hcp Zr / DFT-PBEsol / lowest optical-branch frequency at the BZ center (negative for an imaginary mode): 62.42 cm⁻¹